Calculated properties

Compound	System	Method	Remark	Result
bare CoSi2(111), ending in a Si-Co-Si trilayer	Si atom (bonded to O and 3 C) of intact adsorbed SiMe3(OMe), coverage 0.91 per nm²	r²SCAN ΔSCF on r²SCAN+rVV10 geometries	not checked against measurements; the hole is probably overscreened in this small cell	core-level Si 2p3/2 binding-energy shift (relative to Si bonded to O and 3 C in gaseous SiMe3(OMe), after adding the adsorbate-free surface's work function) 0.55 eV; final-state (screening) part of the Si 2p3/2 shift (relative to Si bonded to O and 3 C in gaseous SiMe3(OMe), after adding the adsorbate-free surface's work function) -1.70 eV
surface-hydroxylated m-HfO2(-111) (2.3 OH_t and 2.3 OH_br per nm²)	Si atom (in Cl5Si2; bonded to 3 Cl and Si, and to O of the surface) of reacted Si2Cl6 (split into Cl5Si2 (on Hf and O) and Cl (on Hf)), coverage 0.76 per nm²	HSE06 ΔSCF on r²SCAN+rVV10 geometries	not checked against measurements; other products may be lower	Si 2p3/2 core-level shift with respect to Si bound to 3 Cl and another Si in gaseous Si2Cl6 -1.59 eV
CH3-functionalized a-SiO2 with 4.1 Si-CH3 sites per nm²	Si atom (in a molecule with no bond to the surface; bonded to 3 O and C) of intact adsorbed (3-aminopropyl)triethoxysilane, coverage 0.69 per nm²	HSE06 ΔSCF on r²SCAN+rVV10 geometries	not checked against measurements; one small patch, and a learned potential made the glass	core-level Si 2p3/2 binding-energy shift (relative to Si bonded to 3 O and C in gaseous APTES) -0.43 eV
(2×1)-reconstructed Ge(100) surface with one Ge–OH and one Ge–H per dimer, all Ge–OH on the same side of the row	Si atom (in C3H9Si; bonded to 3 C, and to O of the surface) of reacted SiMe3Cl (split into C3H9Si (on O) and Cl (with no bond to the surface)), coverage 0.78 per nm²	HSE06 ΔSCF on r²SCAN+rVV10 geometries	not checked against measurements; other products may be lower	Si 2p3/2 photoelectron line shift in binding energy, with Si coordinated to 3 C and one Cl in TMCS vapor set to zero -1.04 eV